Simulation summary

The 102 O atoms in amorphous In-Ga-Zn oxide (In:Ga:Zn = 1:4:1) (defect-free, quenched sample 5) was studied in r²SCAN (remark: not checked against measurements; a learned potential made the glass), where its site-averaged O 1s binding energy shift ΔE_B without final-state effects for the 24 atoms with a first coordination shell of 1 In and 2 Ga, relative to the overall O average equals 0.02 eV, its average initial-state O 1s binding energy shift of the 7 atoms coordinated by 1 In, 2 Ga and 1 Zn relative to the overall O average equals 0.28 eV, its site-averaged O 1s binding energy shift ΔE_B without final-state effects for the 5 atoms with a first coordination shell of 1 In and 3 Ga, relative to the overall O average equals -0.10 eV and its average initial-state O 1s binding energy shift of the 11 atoms coordinated by 1 In, 1 Ga and 1 Zn relative to the overall O average equals -0.37 eV.

The 13 non-hydroxyl O atoms (those within 4 Å of the defect) at interstitial H (charge -1; as a hydroxyl; nearest metals Ga at 2.5 Å, In at 2.7 Å, In at 2.8 Å, In at 3.0 Å and Ga at 3.0 Å) in In-Ga-Zn oxide (amorphous, 2:3:1 metal atomic ratio) was studied in r²SCAN (remark: not checked against measurements; a learned potential made the glass; it may ionize in a larger cell; metals trap two of the electrons, and in HSE06 such forms are almost never as stable as charge +1; without the cell's charged background, about 0.2 eV higher per unit of positive charge), where its average initial-state O 1s core-level binding energy shift relative to the same atoms in the defect-free structure equals 0.08 eV.

Within r²SCAN, the 19 O atoms (those within 4 Å of the defect) at an O vacancy with one H 2.5 Å away (charge -1; as H on metal; the missing O was bonded to 3 Ga; the metals nearest to the vacant site are Ga at 1.1 Å, Ga at 1.6 Å, Ga at 2.5 Å, Ga at 3.1 Å and Ga at 3.4 Å) in glassy Ga2O3 (remark: not checked against measurements; a learned potential made the glass; metals trap two of the electrons; without the cell's charged background, about 0.2 eV higher per unit of positive charge) is found to have an average initial-state O 1s core-level binding energy shift relative to the same atoms in the defect-free structure of -0.05 eV.

Within r²SCAN, the 13 O atoms (those within 4 Å of the defect) at an O vacancy (charge 0; the missing O was bonded to 4 Zn; nearest metals Zn at 1.6 Å, Zn at 1.6 Å, Zn at 1.7 Å, Zn at 2.1 Å and Ga at 3.5 Å) in In-Ga-Zn oxide (amorphous, 5:1:6 metal atomic ratio) (remark: not checked against measurements; a learned potential made the glass) is found to have an average initial-state O 1s core-level binding energy shift relative to the same atoms in the defect-free structure of -0.09 eV.

The 11 O atoms (those within 4 Å of the defect) at an O vacancy (charge 0; the missing O was bonded to 2 Ga and 2 Zn; nearest metals Ga at 1.2 Å, Ga at 1.6 Å, Zn at 2.4 Å, Zn at 2.4 Å and Zn at 3.4 Å) in amorphous gallium zinc oxide with an atomic Ga:Zn ratio of 1:1 was studied in r²SCAN (remark: not checked against measurements; a learned potential made the glass), where its average initial-state O 1s core-level binding energy shift relative to the same atoms in the defect-free structure equals 0.03 eV.

Within r²SCAN, the 10 non-hydroxyl O atoms (those within 4 Å of the defect) at interstitial H (charge -1; as a hydroxyl; nearest metals Zn at 2.5 Å, In at 2.7 Å, In at 2.9 Å, In at 2.9 Å and In at 3.1 Å) in amorphous In-Zn oxide (In:Zn = 5:1) (remark: not checked against measurements; a learned potential made the glass; it may ionize in a larger cell; metals trap two of the electrons, and in HSE06 such forms are almost never as stable as charge +1; includes a lasting rearrangement of the glass; without the cell's charged background, about 0.2 eV higher per unit of positive charge) is found to have an average initial-state O 1s core-level binding energy shift relative to the same atoms in the defect-free structure of -0.02 eV.

Within r²SCAN, the 11 non-hydroxyl O atoms (those within 4 Å of the defect) at interstitial H (charge -1; as a hydroxyl; nearest metals Ga at 2.2 Å, Zn at 2.3 Å, In at 2.4 Å, In at 3.0 Å and In at 3.0 Å) in In-Ga-Zn oxide (amorphous, 2:1:1 metal atomic ratio) (remark: not checked against measurements; a learned potential made the glass; it may ionize in a larger cell; metals trap two of the electrons, and in HSE06 such forms are almost never as stable as charge +1; without the cell's charged background, about 0.2 eV higher per unit of positive charge) is found to have an average initial-state O 1s core-level binding energy shift relative to the same atoms in the defect-free structure of 0.02 eV.

The 13 O atoms (those within 4 Å of the defect) at an O vacancy holding one H (charge +1; as H on metal; the missing O was bonded to 1 In and 2 Ga; nearest metals Ga at 1.9 Å, In at 2.3 Å, Ga at 2.5 Å, Ga at 2.8 Å and Ga at 3.5 Å) in amorphous indium gallium oxide with an atomic In:Ga ratio of 1:2 was studied in r²SCAN (remark: not checked against measurements; a learned potential made the glass; without the cell's charged background, about 0.2 eV higher per unit of positive charge), where its average initial-state O 1s core-level binding energy shift relative to the same atoms in the defect-free structure equals 0.18 eV.

The 12 O atoms (those within 4 Å of the defect) at an O vacancy (charge +2; the missing O was bonded to 2 Ga and 1 Zn; nearest metals Ga at 1.9 Å, Zn at 2.3 Å, Ga at 2.6 Å, Zn at 3.2 Å and Zn at 3.2 Å) in amorphous In-Ga-Zn oxide (In:Ga:Zn = 1:2:1) was studied in r²SCAN (remark: not checked against measurements; a learned potential made the glass; without the cell's charged background, about 0.2 eV higher per unit of positive charge), where its average initial-state O 1s core-level binding energy shift relative to the same atoms in the defect-free structure equals 0.11 eV.

Within r²SCAN, the 18 non-hydroxyl O atoms (those within 4 Å of the defect) at an O vacancy holding two H (charge +2; as one H on metal and a hydroxyl; the missing O was bonded to 3 In and 1 Zn; nearest metals In at 2.1 Å, In at 2.3 Å, Zn at 2.3 Å, In at 2.6 Å and Ga at 3.3 Å) in In-Ga-Zn oxide (amorphous, 4:1:1 metal atomic ratio) (remark: not checked against measurements; a learned potential made the glass; without the cell's charged background, about 0.2 eV higher per unit of positive charge) is found to have an average initial-state O 1s core-level binding energy shift relative to the same atoms in the defect-free structure of 0.23 eV.

The 11 non-hydroxyl O atoms (those within 4 Å of the defect) at interstitial H (charge +1; as a hydroxyl; nearest metals Zn at 2.4 Å, Zn at 2.4 Å, Zn at 2.4 Å, Ga at 2.6 Å and Zn at 2.8 Å) in amorphous gallium zinc oxide with an atomic Ga:Zn ratio of 1:2 was studied in r²SCAN (remark: not checked against measurements; a learned potential made the glass; includes a lasting rearrangement of the glass; without the cell's charged background, about 0.2 eV higher per unit of positive charge), where its average initial-state O 1s core-level binding energy shift relative to the same atoms in the defect-free structure equals 0.01 eV.

The 15 O atoms (those within 4 Å of the defect) at an O vacancy holding two H (charge 0; as two H on metals; the missing O was bonded to 3 In and 1 Zn; nearest metals Zn at 1.9 Å, In at 2.1 Å, In at 2.2 Å, In at 2.8 Å and In at 3.0 Å) in amorphous indium zinc oxide with an atomic In:Zn ratio of 1:1 was studied in r²SCAN (remark: not checked against measurements; a learned potential made the glass), where its average initial-state O 1s core-level binding energy shift relative to the same atoms in the defect-free structure equals 0.02 eV.

The 12 O atoms (those within 4 Å of the defect) at an O vacancy holding one H (charge +1; as H on metal; the missing O was bonded to 3 Ga; nearest metals Ga at 1.6 Å, Ga at 2.0 Å, Ga at 3.0 Å, Ga at 3.1 Å and Zn at 3.3 Å) in amorphous gallium zinc oxide with an atomic Ga:Zn ratio of 5:1 was studied in r²SCAN (remark: not checked against measurements; a learned potential made the glass; includes a lasting rearrangement of the glass; without the cell's charged background, about 0.2 eV higher per unit of positive charge), where its average initial-state O 1s core-level binding energy shift relative to the same atoms in the defect-free structure equals -0.08 eV.

The 11 O atoms (those within 4 Å of the defect) at interstitial H (charge -1; as H on metal; nearest metals Zn at 1.6 Å, Zn at 1.8 Å, Zn at 2.5 Å, In at 2.9 Å and Zn at 3.3 Å) in amorphous indium zinc oxide with an atomic In:Zn ratio of 1:2 was studied in r²SCAN (remark: not checked against measurements; a learned potential made the glass; usually not the lowest form at this charge; without the cell's charged background, about 0.2 eV higher per unit of positive charge), where its average initial-state O 1s core-level binding energy shift relative to the same atoms in the defect-free structure equals 0.05 eV.

Within r²SCAN, the 17 O atoms (those within 4 Å of the defect) at an O vacancy with one H 2.6 Å away (charge -1; as H on metal; the missing O was bonded to 3 In; the metals nearest to the vacant site are In at 1.6 Å, In at 2.2 Å, In at 2.5 Å, In at 2.8 Å and Ga at 3.0 Å) in amorphous indium gallium oxide with an atomic In:Ga ratio of 3:1 (remark: not checked against measurements; a learned potential made the glass; it may ionize in a larger cell; metals trap two of the electrons, and in HSE06 such forms are almost never as stable as charge +1; without the cell's charged background, about 0.2 eV higher per unit of positive charge) is found to have an average initial-state O 1s core-level binding energy shift relative to the same atoms in the defect-free structure of -0.01 eV.